Si1−xGex (x = 0.1875)/Si0.0625Ge0.90625Sn0.03125 grown on Si(001) was studied in HSE06 + spin-orbit coupling, where its conduction band step from the first layer to the second layer equals 0.285 eV, its valence band step from the second layer to the first layer equals -0.862 eV, its calculated Eg(first layer) equals 0.980 eV and its calculated Eg(second layer) equals 0.403 eV. GaAs1−xSbx (x = 0.875)/InAs grown on AlAs0.25Sb0.75(001) was studied in HSE06 + spin-orbit coupling, where its conduction band step from the first layer to the second layer equals -0.782 eV, its valence band step from the second layer to the first layer equals 0.508 eV, its calculated Eg(first layer) equals 0.581 eV and its calculated Eg(second layer) equals 0.307 eV. Within HSE06 + spin-orbit coupling, InxGa1−xAs (x = 0.6875)/In0.625Al0.25Ga0.125As grown on In0.75Al0.25As(001) is found to have a conduction band step from the first layer to the second layer of 0.292 eV, a valence band step from the second layer to the first layer of 0.122 eV, a calculated Eg(first layer) of 0.405 eV and a calculated Eg(second layer) of 0.819 eV. Within a dielectric-dependent hybrid + spin-orbit coupling, K0.5Ag0.5NbO3/NaSbO3 on SrTiO3(001) (remark: this method failed a lab check: barrier for electrons) is found to have a conduction band step from the first layer to the second layer of -0.541 eV. Within HSE06 + spin-orbit coupling, Si0.09375Ge0.90625/GaAs on GaAs(110) (remark: this method failed a lab check: barrier for electrons) is found to have a conduction band step from the first layer to the second layer of 0.0265 eV. NaSbO3/PbSnxTi1−xO3 (x = 0.5) grown on SrTiO3(001) was studied in a dielectric-dependent hybrid + spin-orbit coupling (remark: this method failed a lab check: barrier for electrons), where its conduction band step from the first layer to the second layer equals 1.45 eV. Within HSE06 + spin-orbit coupling, InxGa1−xAs (x = 0.8125)/InxAl1−xAs (x = 0.5625) grown on In0.5625Al0.4375As(001) is found to have a conduction band step from the first layer to the second layer of 0.550 eV, a valence band step from the second layer to the first layer of 0.313 eV, a calculated Eg(first layer) of 0.423 eV and a calculated Eg(second layer) of 1.29 eV. InP/ZnTe on InAs0.3125P0.6875(110) was studied in HSE06 + spin-orbit coupling (remark: this method failed a lab check: barrier for electrons), where its conduction band step from the first layer to the second layer equals 1.22 eV.